DFT results

Crystal & Symmetry & Theory & Result \\
\hline
Rb2YBiTe4 & P2/m & r²SCAN & density 5.284 g/cm³; mean distance to the nearest neighbour 3.262 Å; lattice constant a 7.940 Å; lattice constant b 4.559 Å; lattice constant c 8.895 Å; β of the conventional cell 107.1 ° \\
trigonal Mg₂SnY₃ & P3̄m1, trigonal & r2SCAN-L & density of states within about 0.2 eV of the Fermi level 0.647 states/eV per atom \\